{"compound": "amorphous oxide of In and Ga in the atomic ratio 2:1", "system": "O atom (bonded to 2 In and 1 Ga; to 3 In and 1 Ga without the defect; 2.29 Å from the defect) at an O vacancy (charge +2; the missing O was bonded to 2 In and 1 Ga; nearest metals Ga at 2.0 Å, In at 2.2 Å, In at 2.6 Å, In at 3.0 Å and Ga at 3.4 Å)", "method": "r2SCAN", "remark": "such values missed their lab check; a learned potential made the glass", "quadrupole coupling C_Q of ¹⁷O [MHz]": 5.33, "field-gradient asymmetry η": 0.07}
{"compound": "amorphous oxide of In and Zn in the atomic ratio 1:3", "system": "O atom (bonded to 4 Zn at 2.00 to 2.15 Å), defect-free, melt-quenched sample 7", "method": "r²SCAN with semicore states", "remark": "such values missed their lab check; a learned potential made the glass", "quadrupole coupling C_Q of ¹⁷O [MHz]": -1.89}
{"compound": "amorphous In-Zn oxide (In:Zn = 5:1)", "system": "O atom (bonded to 3 In; 2.86 Å from the defect) at two interstitial H from a split H2 (charge 0; as one H on metal and a hydroxyl; the metals nearest to either H are In at 1.8 Å, Zn at 2.3 Å, Zn at 2.4 Å, In at 2.8 Å and In at 2.8 Å)", "method": "LAK on r²SCAN geometries", "remark": "such values missed their lab check; a learned potential made the glass", "quadrupole coupling C_Q of ¹⁷O [MHz]": 4.02}
{"compound": "amorphous mixed oxide of indium, gallium and zinc in the atomic proportions 1:4:1", "system": "O atom (bonded to 1 In and 2 Ga at 1.82 to 2.10 Å) (the higher in coupling of 2 such), defect-free, melt-quenched sample 4", "method": "r²SCAN with semicore states", "remark": "such values missed their lab check; a learned potential made the glass", "quadrupole coupling C_Q of ¹⁷O [MHz]": 6.20}
{"compound": "amorphous In-Ga-Zn oxide (In:Ga:Zn = 2:1:3)", "system": "O atom (bonded to 1 Ga and 3 Zn at 1.94 to 2.05 Å), defect-free, quenched sample 5", "method": "LAK on r²SCAN geometries", "remark": "such values missed their lab check; a learned potential made the glass", "quadrupole coupling C_Q of ¹⁷O [MHz]": -2.16}
{"compound": "amorphous mixed oxide of indium, gallium and zinc in the atomic proportions 1:3:2", "system": "O atom (bonded to 2 Ga and 1 Zn; 2.91 Å from the defect) at interstitial H (charge -1; as a hydroxyl; nearest metals Zn at 2.6 Å, Zn at 2.7 Å, Ga at 2.7 Å, In at 2.8 Å and Ga at 2.9 Å)", "method": "HSE06 on r²SCAN geometries", "remark": "such values missed their lab check; a learned potential made the glass; metals trap two of the electrons, and in HSE06 such forms are almost never as stable as charge +1", "quadrupole coupling C_Q of ¹⁷O [MHz]": 6.00}
{"compound": "amorphous oxide of In and Ga in the atomic ratio 1:5", "system": "O atom (bonded to 3 Ga; 2.92 Å from the defect) at interstitial H (charge -1; as a hydroxyl; nearest metals Ga at 2.4 Å, Ga at 2.6 Å, Ga at 2.7 Å, Ga at 2.7 Å and Ga at 2.8 Å)", "method": "r2SCAN", "remark": "such values missed their lab check; a learned potential made the glass; metals trap two of the electrons, and in HSE06 such forms are almost never as stable as charge +1; the sign means little, as η is near 1", "quadrupole coupling C_Q of ¹⁷O [MHz]": -5.35, "field-gradient asymmetry η": 0.91}
{"compound": "amorphous oxide of Ga and Zn in the atomic ratio 1:1", "system": "O atom (bonded to 1 Ga and 3 Zn; 2.95 Å from the defect) at an O vacancy holding two H (charge +2; as one H on metal and a hydroxyl; the missing O was bonded to 2 Ga and 1 Zn; nearest metals Ga at 1.8 Å, Zn at 2.2 Å, Ga at 2.9 Å, Zn at 3.1 Å and Ga at 3.2 Å)", "method": "r2SCAN", "remark": "such values missed their lab check; a learned potential made the glass", "quadrupole coupling C_Q of ¹⁷O [MHz]": -1.97, "field-gradient asymmetry η": 0.88}
{"compound": "amorphous mixed oxide of indium, gallium and zinc in the atomic proportions 3:2:1", "system": "O atom (bonded to 2 In and 2 Zn; 2.52 Å from the defect) at an O vacancy holding one H (charge -1; as H on metal; the missing O was bonded to 1 In, 1 Ga and 2 Zn; nearest metals Ga at 1.8 Å, Zn at 2.1 Å, In at 2.4 Å, Zn at 2.7 Å and Ga at 3.2 Å)", "method": "r2SCAN", "remark": "such values missed their lab check; a learned potential made the glass; it may ionize in a larger cell; metals trap two of the electrons, and in HSE06 such forms are almost never as stable as charge +1", "quadrupole coupling C_Q of ¹⁷O [MHz]": 1.74, "field-gradient asymmetry η": 0.33}
{"compound": "amorphous oxide of In and Ga in the atomic ratio 1:1", "system": "O atom (bonded to 1 In and 2 Ga; 2.17 Å from the defect) at an O vacancy (charge +2; the missing O was bonded to 1 In and 3 Ga; nearest metals Ga at 2.2 Å, Ga at 2.3 Å, Ga at 2.3 Å, In at 2.7 Å and Ga at 3.0 Å)", "method": "LAK on r²SCAN geometries", "remark": "such values missed their lab check; a learned potential made the glass", "quadrupole coupling C_Q of ¹⁷O [MHz]": 4.84}
{"compound": "amorphous oxide of Ga and Zn in the atomic ratio 5:1", "system": "O atom (bonded to 2 Ga and 1 Zn; 2.69 Å from the defect) at an O vacancy holding one H (charge -1; as H on metal; the missing O was bonded to 2 Ga and 1 Zn; nearest metals Ga at 1.6 Å, Ga at 1.6 Å, Zn at 2.3 Å, Ga at 2.9 Å and Ga at 3.1 Å)", "method": "LAK on r²SCAN geometries", "remark": "such values missed their lab check; a learned potential made the glass; metals trap two of the electrons", "quadrupole coupling C_Q of ¹⁷O [MHz]": 5.32}
{"compound": "amorphous InGaZnO4 (cooled at 3 K/ps)", "system": "O atom (neighbours Ga at 1.86 Å (which has 4 O), Ga at 1.89 Å (4 O), In at 2.17 Å (4 O); 2.4 Å from the defect) at an O vacancy (charge 0; the missing O was bonded to 2 In and 1 Ga; nearest metals In at 1.4 Å, In at 2.3 Å, Ga at 2.4 Å, In at 3.1 Å and Zn at 3.2 Å)", "method": "r2SCAN", "remark": "such values missed their lab check; a learned potential made the glass", "quadrupole coupling C_Q of ¹⁷O [MHz]": 4.30, "field-gradient asymmetry η": 0.45}
{"compound": "amorphous mixed oxide of indium, gallium and zinc in the atomic proportions 10:1:1", "system": "O atom (bonded to 3 In; 3.60 Å from the defect) at an O vacancy holding one H (charge +1; as H on metal; the missing O was bonded to 1 In, 1 Ga and 1 Zn; nearest metals Ga at 1.8 Å, Zn at 2.0 Å, In at 2.2 Å, In at 3.3 Å and In at 3.7 Å)", "method": "r2SCAN", "remark": "such values missed their lab check; a learned potential made the glass; the structure isn't a minimum in HSE06; the sign means little, as η is near 1", "quadrupole coupling C_Q of ¹⁷O [MHz]": 4.40, "field-gradient asymmetry η": 0.91}
{"compound": "amorphous mixed oxide of indium, gallium and zinc in the atomic proportions 1:2:1", "system": "O atom (bonded to 2 In and 2 Zn; 3.79 Å from the defect) at an O vacancy holding one H (charge -1; as H on metal; the missing O was bonded to 1 In, 1 Ga and 1 Zn; nearest metals Ga at 1.8 Å, Zn at 2.1 Å, In at 2.6 Å, Zn at 3.0 Å and Ga at 3.2 Å)", "method": "r2SCAN", "remark": "such values missed their lab check; a learned potential made the glass; it may ionize in a larger cell; metals trap two of the electrons, and in HSE06 such forms are almost never as stable as charge +1", "quadrupole coupling C_Q of ¹⁷O [MHz]": 1.10, "field-gradient asymmetry η": 0.54}
{"compound": "amorphous oxide of Ga and Zn in the atomic ratio 1:5", "system": "O atom (bonded to 1 Ga and 3 Zn; 2.74 Å from the defect) at an O vacancy holding two H (charge +2; as one H on metal and a hydroxyl; the missing O was bonded to 2 Ga and 1 Zn; nearest metals Ga at 1.7 Å, Zn at 2.0 Å, Ga at 2.9 Å, Zn at 3.0 Å and Ga at 3.3 Å)", "method": "HSE06 on r²SCAN geometries", "remark": "such values missed their lab check; a learned potential made the glass", "quadrupole coupling C_Q of ¹⁷O [MHz]": 2.57}
{"compound": "amorphous oxide of In and Ga in the atomic ratio 3:1", "system": "O atom (bonded to 4 In; 3.98 Å from the defect) (the higher in coupling of 2 such) at interstitial H (charge +1; as a hydroxyl; nearest metals In at 2.6 Å, In at 2.6 Å, In at 2.6 Å, In at 2.8 Å and In at 3.2 Å)", "method": "HSE06 on r²SCAN geometries", "remark": "such values missed their lab check; a learned potential made the glass; includes a lasting rearrangement of the glass", "quadrupole coupling C_Q of ¹⁷O [MHz]": 2.28}
{"compound": "amorphous oxide of In and Zn in the atomic ratio 1:2", "system": "O atom (bonded to 4 Zn; 3.11 Å from the defect) at interstitial H (charge -1; as H on metal; nearest metals Zn at 1.6 Å, In at 2.2 Å, Zn at 2.4 Å, Zn at 3.1 Å and In at 3.3 Å)", "method": "r2SCAN", "remark": "such values missed their lab check; a learned potential made the glass; usually not the lowest form at this charge", "quadrupole coupling C_Q of ¹⁷O [MHz]": 2.70, "field-gradient asymmetry η": 0.74}
{"compound": "amorphous oxide of Ga and Zn in the atomic ratio 2:1", "system": "O atom (bonded to 2 Ga and 1 Zn; 3.11 Å from the defect) at an O vacancy (charge +2; the missing O was bonded to 3 Ga; nearest metals Ga at 2.7 Å, Ga at 2.7 Å, Ga at 3.3 Å, Zn at 3.3 Å and Ga at 3.3 Å)", "method": "r2SCAN", "remark": "such values missed their lab check; a learned potential made the glass", "quadrupole coupling C_Q of ¹⁷O [MHz]": 5.53, "field-gradient asymmetry η": 0.53}
{"compound": "amorphous mixed oxide of indium, gallium and zinc in the atomic proportions 2:1:2", "system": "O atom (bonded to 2 In and 1 Zn; 3.30 Å from the defect) at an O vacancy holding two H (charge 0; as two H on metals; the missing O was bonded to 1 In, 1 Ga and 1 Zn; nearest metals Ga at 1.7 Å, Zn at 2.1 Å, In at 2.2 Å, Zn at 3.4 Å and Ga at 3.5 Å)", "method": "HSE06 on r²SCAN geometries", "remark": "such values missed their lab check; a learned potential made the glass", "quadrupole coupling C_Q of ¹⁷O [MHz]": 3.07}
{"compound": "Ga2O3 (amorphous)", "system": "O atom (bonded to 4 Ga at 1.91 to 2.25 Å), defect-free, melt-quenched sample 5", "method": "r²SCAN with semicore states", "remark": "such values missed their lab check; a learned potential made the glass; the sign means little, as η is near 1", "quadrupole coupling C_Q of ¹⁷O [MHz]": 2.22}
{"compound": "amorphous oxide of In and Zn in the atomic ratio 1:5", "system": "O atom (bonded to 1 In and 3 Zn; 2.85 Å from the defect) at an O vacancy holding two H (charge 0; as two H on metals; the missing O was bonded to 4 Zn; nearest metals Zn at 1.9 Å, Zn at 1.9 Å, Zn at 2.3 Å, Zn at 2.4 Å and Zn at 3.1 Å)", "method": "HSE06 on r²SCAN geometries", "remark": "such values missed their lab check; a learned potential made the glass", "quadrupole coupling C_Q of ¹⁷O [MHz]": 3.15}
{"compound": "amorphous oxide of In and Ga in the atomic ratio 1:2", "system": "O atom (bonded to 1 In and 2 Ga; 2.91 Å from the defect) at an O vacancy (charge +2; the missing O was bonded to 2 Ga; nearest metals Ga at 1.9 Å, Ga at 2.7 Å, Ga at 2.8 Å, In at 2.8 Å and Ga at 3.1 Å)", "method": "r2SCAN", "remark": "such values missed their lab check; a learned potential made the glass", "quadrupole coupling C_Q of ¹⁷O [MHz]": 4.92, "field-gradient asymmetry η": 0.41}
{"compound": "amorphous In-Ga-Zn oxide (In:Ga:Zn = 2:3:1)", "system": "O atom (bonded to 3 In and 1 Ga; 2.51 Å from the defect) at an O vacancy holding two H (charge +2; as one H on metal and a hydroxyl; the missing O was bonded to 1 In and 2 Ga; nearest metals Ga at 1.9 Å, In at 2.1 Å, Ga at 2.5 Å, In at 3.1 Å and Ga at 3.5 Å)", "method": "HSE06 on r²SCAN geometries", "remark": "such values missed their lab check; a learned potential made the glass", "quadrupole coupling C_Q of ¹⁷O [MHz]": -1.71}
{"compound": "In2O3 (amorphous)", "system": "O atom (bonded to 4 In; 2.86 Å from the defect) at interstitial H (charge -1; as H on metal; nearest metals In at 1.7 Å, In at 2.2 Å, In at 2.6 Å, In at 2.8 Å and In at 2.9 Å)", "method": "r2SCAN", "remark": "such values missed their lab check; a learned potential made the glass; usually not the lowest form at this charge; the sign means little, as η is near 1", "quadrupole coupling C_Q of ¹⁷O [MHz]": 1.19, "field-gradient asymmetry η": 0.95}